| Formula | Symmetry | System | Theory | Remark | Binding energy of interstitial P to the vacancy (positive if they attract, without zero-point energy) [eV] | Binding energy of interstitial P to the vacancy (positive if they attract, with zero-point energy) [eV] |
|---|---|---|---|---|---|---|
| PtAl2 (platinum dialuminide) | Fm-3m, no. 225 | P at a vacancy trap on the Pt sublattice, P adjacent to 8 Al | r2SCAN | not checked against measurements; the lowest interstitial has a host atom off its site, which may take a high barrier to reach; in the undisturbed crystal it would dissolve less, bind to vacancies much more strongly and perhaps move faster | 2.71 | 2.71 |
| TiC (titanium(IV) carbide) | Fm-3m, no. 225 | P at a vacancy trap on the C sublattice, P adjacent to 6 Ti | r2SCAN | not checked against measurements; the lowest interstitial has a host atom off its site, which may take a high barrier to reach; in the undisturbed crystal it would dissolve less, bind to vacancies more strongly and perhaps move faster | 3.99 | 3.99 |